Crystal; Symmetry; Case; Method; Result
PtPdSi₂; Pmn2₁; -; DFT-PBEsol; volume per atom 14.7 Å³ per atom
Mg₃Sb₂; P3̄m1; In dopant on a Mg site (7-fold site), 1-in-18 replacement; DFT-PBEsol; substitutional energy 0.92 eV